cleavage of the RuCl2Br–Cl bond in gas-phase RuCl3Br | r2SCAN-D4//ωB97X-D3(BJ) (remark: not checked against measurements; a ground state's spin is unsure) | bond dissociation energy at 0 K: 2.61 eV
the gas-phase dissociative electron attachment e⁻ + SiPhCl3 → SiPhCl2 + Cl⁻ | B2GP-PLYP-D3(BJ)//ωB97X-D3(BJ) (remark: not checked against measurements) | thermochemical threshold energy at 0 K: 1.17 eV
model structure 2 for the SiO2-on-Si(001) system, Si dangling bond (backed by three Si, a model of the Pb1 centre) (charge +1; 1.4 Å into the Si from the interface; nearest its centre are Si at 0.0 Å, Si at 2.3 Å and Si at 2.3 Å) in a stack | PBEsol on HSE06 geometries (remark: atoms' shifts narrowly missed their lab check; one small model of the interface) | initial-state Si 2p binding-energy shift caused by the defect (one atom 4.0 Å from the defect's centre): 0.32 eV
SiCl2F* → SiClF* + Cl* on the Si-terminated tetragonal WSi2(112) surface | rev-vdW-DF2 (remark: the saddle has no imaginary mode on a rigid slab; the surface itself rearranges) | Si-Cl distance in the transition state (breaking bond): 2.59 Å | net Bader charge on the adsorbate in the transition state: -0.67 e | zero-point correction to the forward barrier: -0.02 eV
Ru(0001) (clean surface), reaction Ru(dmbd)(CO)3 → Ru(dmbd)(CO)2* + CO* (Ru(dmbd)(CO)3 = tricarbonyl(2,3-dimethylbutadiene)ruthenium) at a full inhibitor layer of butanal (bound by butanal → C4H7O* + ½ H2; 3.8 per nm²), less one molecule per cell,, 1.57 nm² cell, gas at 10 Pa | transition-state theory on optB88-vdW//r2SCAN+rVV10 (remark: not checked against measurements; a higher saddle may lie on the way; an unconfirmed saddle; the inhibitors move aside, over an unknown barrier; the rate leaves out the wait in a deeper state, so may be far too fast; with estimated vibrations) | log10 of the net rate per site in s⁻¹, ignoring competing reactions (150 °C): 4.2 | log10 of the net rate per site in s⁻¹, ignoring competing reactions (250 °C): 4.1 | log10 of the net rate per site in s⁻¹, ignoring competing reactions (350 °C): 4.0
amorphous phase of In-Ga-Zn-O with 2:1:1 cation stoichiometry, O atom (bonded to 3 In; to 3 In and 1 Ga without the defect; 1.45 Å from the defect) at interstitial H (charge -1; as a hydroxyl; nearest metals Ga at 2.4 Å, In at 2.7 Å, In at 2.7 Å, In at 2.8 Å and In at 2.8 Å) | LAK on r2SCAN geometries (remark: such values missed their lab check; a learned potential made the glass; metals trap two of the electrons, and in HSE06 such forms are almost never as stable as charge +1) | quadrupole coupling C_Q of ¹⁷O: 3.20 MHz
aqueous ligand exchange [Cr(H2O)6]³⁺ + C4H4O6²⁻ → [Cr(C4H4O6)(H2O)4]⁺ + 2 H2O, ligand, in any protonation state: L-tartrate | r2SCAN-D4/SMD//B3LYP-D4 with no outer waters (remark: the same calculation in ωB97M-V/SMD missed its lab check; the method's mean absolute error on like measurements is 8.8 log units) | log10 of the binding constant at 25 °C: 23.9
polar orthorhombic (Pca21) HfO2 with Lu on 18.8% of the cation sites and compensating vacancies on 4.69% of the O sites, stress-free, one quasi-random Hf26Lu6O61 cell, lowest unconstrained path found for polarization reversal in 32 formula units | r²SCAN (remark: not checked against measurements; the polar phase is strongly distorted; a more distorted form of the stress-free polar phase is lower) | switching barrier: 63.5 meV per formula unit
adsorbate-free Mo(110) surface, ordered monolayer of the amine C4H11N (R-NH2 → RNH2*, R = butyl), 3.58 molecules per nm², 1 per cell | r2SCAN+rVV10 on rev-vdW-DF2 geometries (remark: not checked against measurements) | reaction energy per molecule (from the uncoated surface and the gas, negative if favourable): -1.47 eV | work function of the uncoated surface: 4.76 eV
the gas-phase abstraction NbH3Cp2 + OH → NbH2Cp2 + H2O | r2SCAN-D4//ωB97X-D3(BJ) (remark: the same calculation in ωB97M-V missed its lab check on transition metals' reaction enthalpies) | reaction enthalpy at 298 K: -225.2 kJ/mol
gaseous NbCl4(NH3), name: amminetetrachloroniobium | ωB97M-V//ωB97X-D3(BJ) (remark: not checked against measurements) | adiabatic electron affinity: 2.40 eV
O vacancy decorated with 2 H atoms near the amorphous Al2O3/amorphous InGa3Zn2O8 interface, 1.1 Å into the amorphous InGa3Zn2O8 from interface 1 | HSE06 (remark: one site in one model; this method missed its lab check) | isotropic Ga-69 hyperfine coupling of the atom with the most spin (charge state +1): 976.2 MHz
step in which adsorbed WCl5 and adsorbed Zn react to give adsorbed WCl4 and adsorbed ZnCl on W(110) | r2SCAN+rVV10//rev-vdW-DF2 (remark: the same calculation in rev-vdW-DF2 missed its lab check; only an estimate, as no saddle converged) | activation barrier from the separately adsorbed reactants: 0.10 eV
the reaction C6H6* → cyclo[CCHCHCHCHCH]* + H* on Si-terminated TiSi(210) (axes b < c < a) | rev-vdW-DF2 (remark: this method missed its lab check) | activation barrier from the adsorbed reactant: 1.19 eV | energy of the transition state relative to the gas-phase reactant: 0.54 eV
gaseous ZrF2Cl2, name: dichlorodifluorozirconium | ωB97M-V//ωB97X-D3(BJ) | Zr 4d share of the extra electron's orbital in the relaxed anion: 66 % | Zr 5s share of the extra electron's orbital in the relaxed anion: 18 % | Cl 3p share of the extra electron's orbital in the relaxed anion: 6 % | share of the extra electron's orbital in the relaxed anion that lies outside the free atoms' occupied shells: 6 % | root-mean-square radius of the extra electron's orbital in the relaxed anion: 1.7 Å
gaseous NbCl2, name: niobium dichloride | ωB97M-V//ωB97X-D3(BJ) (remark: not checked against measurements) | vertical ionization energy: 8.22 eV | adiabatic ionization energy: 8.03 eV | vertical electron affinity: 1.39 eV
the reaction SiH2Cl* → SiH2* + Cl* on Ni(111) | harmonic transition-state theory on rev-vdW-DF2 (remark: this method missed its lab check on barriers) | log10 of the forward rate constant in s⁻¹ (200 °C): 9.1 | log10 of the forward rate constant in s⁻¹ (300 °C): 9.7 | log10 of the forward rate constant in s⁻¹ (400 °C): 10.0 | log10 of the backward rate constant in s⁻¹ (300 °C, per site at unit coverages): 7.9
gaseous GaMe2(SiMe3), name: dimethyl(trimethylsilyl)gallium | ωB97M-V//ωB97X-D3(BJ) | Ga 4p share of the extra electron's orbital in the relaxed anion: 63 % | Ga 4s share of the extra electron's orbital in the relaxed anion: 10 % | H 1s share of the extra electron's orbital in the relaxed anion: 6 % | C 2p share of the extra electron's orbital in the relaxed anion: 5 % | share of the extra electron's orbital in the relaxed anion that lies outside the free atoms' occupied shells: 8 % | root-mean-square radius of the extra electron's orbital in the relaxed anion: 2.3 Å
AuAl in P21/m, jump of one matrix gold atom into an adjacent vacant gold site, 2.93 Å jump with fractional vector -0.38, -0.5, -0.01, from the 2e Au site whose nearest neighbor is Al at 2.59 Å to an equivalent one, cell with β = 92° | PBEsol + a wind-force scattering model (remark: the same calculation in r2SCAN missed its lab check) | electron-wind coefficient K, the wind's effective charge times the resistivity (negative if pushed along the electron flow) (current along the jump): -205 μΩ cm
gas-phase electron-impact dissociative ionization SiCl(NCO) + e⁻ → NCO⁺ + SiCl + 2e⁻ | CCSD(T)//ωB97X-D3(BJ) (remark: not checked against measurements) | thermochemical threshold energy at 0 K: 16.40 eV
SiO2(101) surface (α-cristobalite) bearing 4.9 OH/nm² as single silanols, reaction O-SiMe2(NMe2)* + HCOOH → O-SiMe2(O2CH)* + HNMe2 (co-reactant's ligand exchange; following O-H* + SiMe2(NMe2)2 → O-SiMe2(NMe2)* + HNMe2; the grafted Si is bonded to one O of the surface), 1.63 nm² cell | rev-vdW-DF2//r2SCAN+rVV10 (remark: not checked against measurements) | adsorption energy before reaction (negative if bound): -0.21 eV | reaction energy (from the separated reactants to the separated products): -0.38 eV | reaction energy (from the separated reactants to the adsorbed products, before desorption): -0.62 eV | desorption energy of the gaseous product: 0.24 eV
amorphous phase of In-Ga-Zn-O with 3:1:2 cation stoichiometry, H atom (neighbours In at 1.79 Å (which has 4 O), In at 2.06 Å (5 O); nearest O at 2.52 and 2.55 Å) at interstitial H (charge -1; as H on metal; nearest metals In at 1.8 Å, In at 2.1 Å, Zn at 2.6 Å, Ga at 3.1 Å and In at 3.2 Å) | r²SCAN (remark: such values missed their lab check, which had only other elements; a learned potential made the glass; usually not the lowest form at this charge) | quadrupole coupling C_Q of ²H: 0.055 MHz | field-gradient asymmetry η: 0.30
α-Al2O3 in R-3c, F on O's site next to interstitial H, charge +1, spin 1/2, about C1 symmetry, nucleus: O with 4 Al at 1.86 to 1.99 Å and 1 H at 1.99 Å, 1.99 Å from the atom with the most spin | HSE06 (remark: this charge is never the stable one) | isotropic ¹⁷O hyperfine coupling a: -52.5 MHz | axial ¹⁷O hyperfine coupling b (A∥ = a + 2b): -12.7 MHz | quadrupole coupling eQVzz/h of ¹⁷O: 2.36 MHz | field-gradient asymmetry η: 0.56 | net spin on the atom (in its Voronoi cell): 0.070 electrons | net s spin on the atom (in its PAW sphere): 0.006 electrons
the gas-phase reaction Ba(OiPr)2 → BaH(OiPr) + Me2CO | r2SCAN-D4//PBE0-D3(BJ) (remark: not checked against measurements) | reaction enthalpy at 298 K: 217.1 kJ/mol